Computed values

TiRuO3 (space group R3c) / ωB97X / calculated E_gap 5.91 eV